Simulation summary

[HSE06 hybrid DFT] 4H-SiC, complex formed by a S dopant on a C site and a C antisite on the Si site, 4H polytype, charge +1, spin 1/2, on the hexagonal site of C and the quasi-cubic site of Si, about Cs symmetry, nucleus: S with 3 Si at 2.13 to 2.15 Å, part of the defect, 2.45 Å from the atom with the most spin (remark: the isotropic part lacks core polarization): smallest-magnitude principal value of the ³³S hyperfine tensor = 43.7 MHz, ³³S principal hyperfine coupling constant of intermediate magnitude = 43.9 MHz, sulfur-33 hyperfine interaction principal value of greatest magnitude = 49.1 MHz